First-principles data

Q: What does TPSS give for fergusonite LaNbO<sub>4</sub> (110) (14.6 Å film)?
A: The electron affinity is 1.11 eV.